| formula | symmetry | case | functional | result |
|---|---|---|---|---|
| HfTiSi4 | Amm2 | (010) surface, 7.2 Å film | PBEsol | N(E) within ~0.2 eV of E_F 0.657 states/eV per atom |
| Pt | - | - | PBE+SOC | N(E) within ~0.2 eV of E_F 1.631 states/eV per atom; average electron speed at the Fermi level 3.925 10⁵ m/s |
| (001)-oriented MoTa6 surface | #12 | 14.5-Å-thick slab | RPBE | N(E) within ~0.2 eV of E_F 1.055 states/eV per atom |
| (110)-oriented RuO2 surface | #205 | 3.4-Å-thick slab | AM05 | N(E) within ~0.2 eV of E_F 0.816 states/eV per atom |
| Si3C | #160 | - | PBEsol | N(E) within ~0.2 eV of E_F 0.223 states/eV per atom; average electron speed at the Fermi level 8.117 10⁵ m/s |
| Cd3Sc | #194 | - | WC | N(E) within ~0.2 eV of E_F 0.607 states/eV per atom |
| Ag | - | (0001) film, approximately 7 Å thick, with Co on the outermost Ag sites | PBE | N(E) within ~0.2 eV of E_F 1.960 states/eV per atom; spin polarization near the Fermi level -82.25 %; maximum site-projected spin moment 1.933 μ_B |
| (001)-oriented MnP-type NiGe surface | - | 8.6-Å-thick slab | PBEsol | N(E) within ~0.2 eV of E_F 0.487 states/eV per atom |
| (100)-oriented Ti5HfN6 surface | #12 | 19.4-Å-thick slab | PBE | N(E) within ~0.2 eV of E_F 0.448 states/eV per atom |
| NiTh | - | (100) film, approximately 14 Å thick, with Hf on the outermost Th sites | LDA | N(E) within ~0.2 eV of E_F 1.026 states/eV per atom |
| (100)-oriented RuSrBaO4 surface | #107 | 7.8-Å-thick slab | PBEsol | N(E) within ~0.2 eV of E_F 0.647 states/eV per atom |
| (100)-oriented CoVSi surface | #62 | 11.8-Å-thick slab | BLYP | N(E) within ~0.2 eV of E_F 0.749 states/eV per atom |